Computed values

According to binary-encounter-Bethe (BEB) theory on G0W0 levels//ωB97X-D3(BJ), gaseous Ta(NtBu)Cl3 (name: (tert-butylimido)trichlorotantalum) (remark: not checked against measurements) has a total electron-impact ionization cross section at 10 eV of 0.00745 Å², a total electron-impact ionization cross section at 12 eV of 0.502 Å², a total electron-impact ionization cross section at 15 eV of 3.60 Å², a total electron-impact ionization cross section at 20 eV of 10.4 Å², a total electron-impact ionization cross section at 30 eV of 19.5 Å² and a total electron-impact ionization cross section at 50 eV of 26.7 Å².
According to binary-encounter-Bethe (BEB) theory on G0W0 levels//ωB97X-D3(BJ), gaseous MoOCl(OMe) (name: chloro(methoxo)oxomolybdenum) (remark: not checked against measurements) has a total electron-impact ionization cross section at 10 eV of 0.129 Å², a total electron-impact ionization cross section at 12 eV of 0.498 Å², a total electron-impact ionization cross section at 15 eV of 2.13 Å², a total electron-impact ionization cross section at 20 eV of 5.29 Å², a total electron-impact ionization cross section at 30 eV of 9.73 Å² and a total electron-impact ionization cross section at 50 eV of 13.5 Å².
According to binary-encounter-Bethe (BEB) theory on Hartree-Fock orbitals with an ωB97M-V threshold, gaseous Ge(SMe)4 (name: tetrakis(methanethiolato)germane) (remark: not checked against measurements) has a total electron-impact ionization cross section at 10 eV of 0.869 Å², a total electron-impact ionization cross section at 12 eV of 2.83 Å² and a total electron-impact ionization cross section at 15 eV of 6.56 Å².
At the binary-encounter-Bethe (BEB) theory on G0W0 levels//ωB97X-D3(BJ) level, gaseous Rh(OMe)3 (name: trimethoxorhodium) (remark: not checked against measurements) shows a total electron-impact ionization cross section at 10 eV of 0.331 Å², a total electron-impact ionization cross section at 12 eV of 1.20 Å², a total electron-impact ionization cross section at 15 eV of 3.19 Å², a total electron-impact ionization cross section at 20 eV of 7.49 Å², a total electron-impact ionization cross section at 30 eV of 13.8 Å² and a total electron-impact ionization cross section at 50 eV of 19.4 Å².